A Zn atom (bonded to 5 O; 3.70 Å from the defect) at an O vacancy (charge +2; the missing O was bonded to 3 In and 1 Zn; nearest metals In at 2.2 Å, Zn at 2.2 Å, In at 2.5 Å, In at 2.5 Å and Zn at 3.2 Å) in indium zinc oxide (amorphous, 1 In per 2 Zn) was studied in HSE06 on r²SCAN geometries (remark: such values missed their lab check; a learned potential made the glass; includes a lasting rearrangement of the glass), where its quadrupole coupling C_Q of ⁶⁷Zn equals 27.4 MHz.
Cu substituting for Bi (Cu(Bi)) in orthorhombic strontium bismuth tantalate (Cmc2_1) was studied in G0W0@r²SCAN + r²SCAN relaxation energies (remark: less sure for a partly filled d or f shell; the host's gap is unsure; not converged with the cell's size; not checked against measurements), where its transition level above valence band (0/-1) equals 1.59 eV.
Within HSE06, a Si vacancy decorated with 4 H near the a-SiO2/a-InGaZnO4 heterointerface (in the amorphous SiO2, 1.8 Å away from interface 1) (remark: one site in one model; includes a wider rearrangement of the stack; not checked against measurements) is found to have a passivation reaction energy (negative if exothermic) exchanging atoms with H2 molecules (Fermi level at mid-gap of amorphous InGaZnO4) of -8.21 eV.
SiH2Cl2* dissociating to SiHCl2* + H* on Ni/Si-terminated NiSi(111) at 1.3 iPr-amd/nm² (1.54 nm² cell, iPr-amd: N,N'-diisopropylacetamidinate) was studied in harmonic transition-state theory on optB88-vdW//rev-vdW-DF2 (remark: the same calculation in rev-vdW-DF2 missed its lab check on clean surfaces' barriers; the saddle is mainly another motion than the bond's breaking), where its log10 of the forward rate constant in s⁻¹ (200 °C) equals 9.4, its log10 of the forward rate constant in s⁻¹ (300 °C) equals 9.8, its log10 of the forward rate constant in s⁻¹ (400 °C) equals 10.0, its log10 of the backward rate constant in s⁻¹ (300 °C, per site at unit coverages) equals 1.7 and its log10 of the reaction probability per collision from the gas (300 °C, if the layer doesn't block it) equals -0.6.
The reaction O-Ti(OiPr)3* + H2O → O-Ti(OH)(OiPr)2* + iPrOH (co-reactant's ligand exchange; following O-H* + Ti(OiPr)4 → O-Ti(OiPr)3* + iPrOH; the grafted Ti is bonded to two O of the surface) on hydroxylated monoclinic ZrO2(-111), with 4.5 bridging OH per nm² (1.33 nm² cell) was studied in r²SCAN+rVV10 (remark: not checked against measurements), where its adsorption energy before reaction (negative if bound) equals -0.61 eV, its reaction energy (from the separated reactants to the separated products) equals 0.29 eV, its reaction energy (from the separated reactants to the separated products, at the best site found) equals 0.19 eV, its reaction energy (from the separated reactants to the adsorbed products, before desorption) equals 0.05 eV and its desorption energy of the gaseous product equals 0.23 eV.
A C atom (bonded to 2 H, N and C; C-N 1.47 Å, C-C 1.52 Å; one of 2 alike) of intact adsorbed SiH2(NEt2)2 on Ru(0001), with a quarter layer of O in hcp hollows (2×2) (coverage 0.57 per nm²) was studied in PBEsol ΔSCF on r²SCAN+rVV10 geometries (remark: its lab check passed, but had no case like this; partly dissociated, with a bond stretched by over 18%; at best metastable, as a reacted form is lower; a bond of the surface opens), where its core-level C 1s binding energy (from the Fermi level, calibrated to one measured line) equals 285.44 eV.
α-Ga2O3 (R-3c) with Sn on 1.56% of the Ga sites (6.5×10²⁰ cm⁻³) (periodic array of neutral dopants, at the undoped r2SCAN lattice, no spin-orbit coupling) was studied in TASK on r²SCAN geometries (remark: not checked against measurements), where its Fermi level above the conduction band edge equals 0.798 eV.
A Ga atom (with a share of the trapped electrons; neighbours O at 1.94, 1.98, 2.07 and 2.25 Å; nearest metal Zn at 2.53 Å; 1.91 Å from the defect) at an O vacancy holding one H (charge -1; as H on metal; the missing O was bonded to 1 In, 1 Ga and 2 Zn; nearest metals Zn at 1.3 Å, Ga at 1.9 Å, Zn at 1.9 Å, In at 2.6 Å and Ga at 3.2 Å) in amorphous InGaZnO4 (cooled at 3 K/ps) was studied in r²SCAN (remark: such values missed their lab check; a learned potential made the glass; it may ionize in a larger cell; metals trap two of the electrons, and in HSE06 such forms are almost never as stable as charge +1), where its quadrupole coupling C_Q of ⁷¹Ga equals -18.4 MHz and its field-gradient asymmetry η equals 0.52.
A Cl atom (in Cl3Si; bonded to Si; one of 3 alike) of reacted SiHCl3 (split into Cl3HOSi (with OH from the slab, with no bond to the surface) and H (on Ge)) on OH/H-terminated Ge(100)-(2×1) (one of each per dimer, all OH on the same side of the dimer row) (coverage 0.78 × 10¹⁴ cm⁻²) was studied in r²SCAN ΔSCF on r²SCAN+rVV10 geometries (remark: its lab check passed, but had no case like this; other products may be lower), where its core-level Cl 2p3/2 binding energy (from the vacuum level of the adsorbate-free surface, calibrated to one measured line) equals 205.05 eV.
Within r²SCAN, an O atom (bonded to 3 In; 2.96 Å from the defect) at an O vacancy holding one H (charge -1; as H on metal; the missing O was bonded to 4 In; nearest metals In at 2.0 Å, In at 2.0 Å, In at 2.5 Å, In at 2.5 Å and Zn at 3.4 Å) in amorphous InGaZnO_x (In/Ga/Zn molar ratio 10/1/1) (remark: such values missed their lab check; a learned potential made the glass; it may ionize in a larger cell; metals trap two of the electrons, and in HSE06 such forms are almost never as stable as charge +1) is found to have a quadrupole coupling C_Q of ¹⁷O of 5.85 MHz and a field-gradient asymmetry η of 0.36.
An O atom (bonded to 3 In and 1 Ga; 3.17 Å from the defect) at interstitial H (charge -1; as H on metal; nearest metals In at 1.9 Å, In at 2.3 Å, Ga at 3.0 Å, Ga at 3.1 Å and In at 3.2 Å) in indium gallium oxide (amorphous, 2 In per 1 Ga) was studied in HSE06 on r²SCAN geometries (remark: such values missed their lab check; a learned potential made the glass; usually not the lowest form at this charge), where its quadrupole coupling C_Q of ¹⁷O equals -2.79 MHz.
Within r²SCAN, an O atom (bonded to 1 Ga and 3 Zn; 3.49 Å from the defect) at an O vacancy with one H 2.6 Å away (charge -1; as H on metal; the missing O was bonded to 4 Zn; the metals nearest to the vacant site are Zn at 1.5 Å, Zn at 1.6 Å, Zn at 1.8 Å, Zn at 2.1 Å and Zn at 3.5 Å) in gallium zinc oxide (amorphous, 1 Ga per 2 Zn) (remark: not checked against measurements; a learned potential made the glass; metals trap two of the electrons, and in HSE06 such forms are almost never as stable as charge +1; without the cell's charged background, about 0.2 eV higher per unit of positive charge; with the core hole its sign may differ) is found to have an initial-state O 1s binding-energy shift (relative to its element's mean in the defect-free film) of -0.12 eV and an initial-state O 1s binding-energy shift (relative to the same atom without the defect) of -0.23 eV.
A C atom (bonded to O and 2 C, and to Ni of the surface; one of 2 alike) of intact adsorbed hexafluoroacetylacetone (enol) on pristine NiAl (110) facet (coverage 1.08 × 10¹⁴ cm⁻²) was studied in r²SCAN ΔSCF on r²SCAN+rVV10 geometries (remark: not checked against measurements), where its core-level C 1s binding-energy shift (relative to C bonded to O and 2 C in gaseous Hhfac, a mean over 2 such atoms, after adding the adsorbate-free surface's work function) equals -3.71 eV, its initial-state part of the C 1s shift (relative to C bonded to O and 2 C in gaseous Hhfac, a mean over 2 such atoms, after adding the adsorbate-free surface's work function) equals -0.75 eV and its final-state (screening) part of the C 1s shift (relative to C bonded to O and 2 C in gaseous Hhfac, a mean over 2 such atoms, after adding the adsorbate-free surface's work function) equals -2.96 eV.
Within HISS, O_i near the interfaces of HfO2 with a SiO2 interlayer on Si(110) (interface 1: SiO2/top Si(110) face, depth into amorphous SiO2: 0.0 Å, bonded neighbors: 2 Si (charge +2), 2 Si (charge 0)) (remark: one site in one model; one charge is only metastable; its rebonding leaves an atom further out short of a bond; a charge may be bound only by the small cell; the same calculation in HSE06 missed its lab check) is found to have a transition level above valence band of Si (+2/0) of -0.54 eV.
S on Si's site next to interstitial N in diamond cubic Si (Fd-3m) (charge 0, Cs symmetry, local vibrational mode: the highest of 3) was studied in r²SCAN (remark: may depend on the cell's size and k-points), where its share of the mode's kinetic energy (on the defect's N) equals 0.82, its share of the mode's kinetic energy (on a Si 1.71 Å from the defect's N) equals 0.08, its share of the mode's kinetic energy (on a Si 1.74 Å from the defect's N) equals 0.06, its share of the mode's kinetic energy (on a Si 1.77 Å from the defect's N) equals 0.04 and its angle of the motion from a ⟨111⟩ direction (for the defect's N) equals 10 degrees.
Within PBEsol ΔSCF on r²SCAN+rVV10 geometries, a surface N atom (bonded to 3 Ti, and to Ga of the adsorbate; level with the adsorbate-free surface's top heavy atom) beside the adsorbed product of the step N-H* + GaMe3 → N-GaMe2* + CH4 on NH-terminated TiN(111) (1 ML of NH on the sites of the next N layer) (coverage 1.08 × 10¹⁴ cm⁻²) (remark: its lab check passed, but had no case like this; an idealized termination; the product may have lower forms) is found to have a core-level N 1s binding energy (from the Fermi level, calibrated to one measured line) of 396.29 eV and a core-level N 1s binding-energy shift (relative to the substrate's own line) of -1.15 eV.
A Ga atom (neighbours O at 1.88, 1.90 and 1.90 Å; H at 2.13 Å; nearest metal Zn at 2.72 Å; 1.7 Å from the defect) with the most spin in its sphere at an O vacancy with one H 2.3 Å away (charge 0; as H on metal; the missing O was bonded to 1 Ga and 2 Zn; the metals nearest to the vacant site are Ga at 1.7 Å, Zn at 1.8 Å, Zn at 2.2 Å, Zn at 2.6 Å and Ga at 3.2 Å) in amorphous InGaZnO_x (In/Ga/Zn molar ratio 1/3/6) was studied in r²SCAN (remark: not checked against measurements; a learned potential made the glass; this method's Ga and In couplings were 30 to 70% too small in two measured radicals; the isotropic part lacks core polarization; this form is never the stable one in HSE06), where its isotropic ⁶⁹Ga hyperfine coupling equals 2286 MHz, its principal ⁶⁹Ga hyperfine value (smallest in size) equals 2221 MHz, its principal ⁶⁹Ga hyperfine value (middle in size) equals 2223 MHz and its principal ⁶⁹Ga hyperfine value (largest in size) equals 2415 MHz.
Within HSE06-D3(BJ)//r²SCAN+rVV10, the reaction Sc(Me2amd)* + H(Me2amd)(g) → Sc(Me2amd)2* + H* (on O) (Me2amd = N,N'-dimethylacetamidinate) at a top Sc atom (originally bonded to 5 O) on clean Sc2O3(111) slab with the bixbyite structure (periodic surface cell, 1.67 nm² in area) (remark: not checked against measurements; a state may be metastable) is found to have a reaction energy of the ligand's uptake of -0.51 eV.
Within r²SCAN on HSE06 geometries, interstitial Mo (Mo(i)) in α-alumina (charge +2, spin 1, about S6 symmetry, nucleus: O with 4 Al at 1.86 to 1.99 Å, 3.3 Å from the atom with the most spin, mean of 6 alike) is found to have a quadrupole coupling eQVzz/h of ¹⁷O of 2.27 MHz and a net spin on the atom (in its Voronoi cell) of 0.001 electrons.
the gas-phase protolysis HfCl3I + HI → HfCl2I2 + HCl was studied in r²SCAN-D4//ωB97X-D3(BJ) (remark: the same calculation in ωB97M-V missed its lab check on activation energies), where its activation enthalpy at 298 K (from separated reactants, singlet path) equals 23.4 kJ/mol.
The recoil ejection of WCl from the surface of (110) surface of tungsten, initially bare, with 7.1 chlorine atoms added per square nanometer (WCl kicked as a unit along the outward surface normal, shared ligands included, bound by 10 W-W, 1 W-Cl and 2 Cl-W bonds, W 1.93 Å below the topmost atom, 0.85 nm² supercell, T = 0 K, one 12.68 eV recoil trajectory) was studied in r²SCAN molecular dynamics, where its kinetic energy of the WCl along the normal (at 176.33 fs) equals 1.07 eV, its kinetic energy of the WCl along the normal (at 241.58 fs) equals 0.48 eV and its kinetic energy of the WCl along the normal (at 330.89 fs) equals 0.27 eV.
Within transition-state theory with Eckart tunneling on ωB97M-V//ωB97X-D3(BJ), the gas-phase reaction Si(CH3)3(NHSi(CH3)3) + Si(NH2)(OSiH3)3 → Si(CH3)3(NH2) + Si(CH3)3(NHSi(OSiH3)3) (second reactant: a molecular model of an amino group on oxide; surface modeled: silicon oxynitride) (remark: not checked against measurements) is found to have a log10 of the reaction probability per collision (100 °C, high-pressure limit) of -24.6, a log10 of the reaction probability per collision (200 °C, high-pressure limit) of -21.7, a log10 of the reaction probability per collision (300 °C, high-pressure limit) of -19.7 and a log10 of the reaction probability per collision (400 °C, high-pressure limit) of -18.3.
gaseous AlMe(OH) (name: hydroxo(methyl)aluminium) was studied in binary-encounter-Bethe (BEB) theory on G0W0 levels//ωB97X-D3(BJ) (remark: this method missed its lab check), where its peak total electron-impact ionization cross section equals 8.64 Å².
An ordered monolayer of the thiol C10H5F17S (R-SH → RS* + ½ H2, R = 1H,1H,2H,2H-perfluorodecyl) on bare Ir(111) (3.14 molecules per nm², 2 per cell) was studied in r²SCAN+rVV10 on rev-vdW-DF2 geometries (remark: this kind of calculation missed its lab check; such changes were mostly too negative), where its change in work function on coating equals -0.46 eV.